First-principles data

Calculations on an O atom (bonded to 2 In and 2 Zn; 3.62 Å from the defect) at an O vacancy holding one H (charge -1; as H on metal; the missing O was bonded to 1 Ga and 2 Zn; nearest metals Ga at 1.6 Å, Zn at 2.4 Å, Zn at 2.8 Å, Zn at 3.3 Å and Ga at 3.3 Å) in amorphous InGaZnO$_{4}$ with a low mass density of 5.53 g cm⁻³ with r²SCAN (remark: such values missed their lab check; a learned potential made the glass; metals trap two of the electrons, and in HSE06 such forms are almost never as stable as charge +1) yield an electric quadrupole coupling constant C_Q of the O-17 nucleus of 1.23 MHz and a η (EFG) of 0.18.